compound & space group & system & theory & remark & result \\
\hline
tetragonal In₂NZr₆ & P4/mmm & -0.5% uniaxial strain along [110] & r2SCAN & - & a-axis length 4.484 Å; lattice parameter c 9.012 Å; calculated density 7.248 g/cc; average nearest-neighbour interatomic distance 2.661 Å; shortest Zr nearest-neighbour distance 2.242 Å; d_max from Zr to its first coordination shell 3.181 Å \\
tetragonal AuCo₂Sn & P4/mmm & - & MVS & - & near-Fermi-level density of states (DOS, window half-width ≈ 0.2 eV) 1.165 states/eV per atom; Fermi-surface average of vF 2.536 10⁵ m/s; electron spin polarization in an energy window around EF -66.19 %; max. atomic spin moment ms 1.394 Bohr magnetons \\
Mg3ZnO4 & Pmmm & +2% biaxial strain in the (100) plane, other dimensions held & rSCAN & - & E(ε) − E(0) 9.440 meV/atom; mean in-plane normal stress in the tension-positive convention 8.067 GPa \\
monoclinic Br₆C₆ & P2₁/c & on the lattice of C6I6 & r²SCAN+D4+SOC & doubtful & reciprocal of the direction-averaged inverse hole effective mass 3.691 m_0 \\
monoclinic ReS₄Te₄W₃ & Pm & - & SOGGA & doubtful: it includes the strain energy of another functional's geometry & E_form -0.36 eV per atom \\
monoclinic CrCu₂K₂Te₄ & C2/m & - & PET-OMat-S (machine-learned potential) & - & Hill shear modulus 13.01 GPa; Young's modulus (Voigt–Reuss–Hill average) 33.82 GPa; ν_VRH 0.300; polycrystalline P-wave velocity 2.975 km/s; polycrystalline shear wave velocity 1.590 km/s; θD from elastic constants 175.1 K \\
orthorhombic N₆RuTiZr₄ & Amm2 & - & TM & doubtful: it includes the strain energy of another functional's geometry & E_form -1.33 eV per atom \\
orthorhombic Ru₂Ta₃W₃ & Immm & - & MACE-MPA-0 (machine-learned potential) & - & volume per atom 16.2 Å^3/atom \\
C28H32HgO9 & C2 & - & rVV10 & - & electron effective mass m* 3.33 m_0 \\
tetragonal Al₂As₂Ga₃Sb₃ & I4̄m2 & - & PBEsol & - & computed minimum direct band gap 0.168 eV \\
Co2Ag3Ni3 & Amm2 & - & r2SCAN & - & near-Fermi-level density of states (DOS, window half-width ≈ 0.2 eV) 0.636 states/eV per atom; electron spin polarization in an energy window around EF -55.53 %; max. atomic spin moment ms 1.987 Bohr magnetons \\
Hg4Be3Se2Te5 & R3m & - & PET-OMAD-S (machine-learned potential) & - & volume per atom 27.3 Å^3/atom \\
CdB2O4 & I4/m & - & r2SCAN & - & volume per atom 10.2 Å^3/atom \\
Mn2Co5Pt & P4mm & - & MS-PBEl & - & near-Fermi-level density of states (DOS, window half-width ≈ 0.2 eV) 0.818 states/eV per atom; electron spin polarization in an energy window around EF -50.00 %; max. atomic spin moment ms 3.575 Bohr magnetons \\
orthorhombic CdCu₂Se₄Sn & Pmm2 & +3% shear strain between [001] and [010] & TM & - & near-Fermi-level density of states (DOS, window half-width ≈ 0.2 eV) 0.076 states/eV per atom \\
rhombohedral MgN₂Sc₆Zn & R32 & - & r2SCAN & - & calculated density 3.634 g/cc; average nearest-neighbour interatomic distance 2.391 Å; a-axis length 6.300 Å; lattice parameter c 15.45 Å; mean Mg-site bond distance (CN = 3) 3.052 Å \\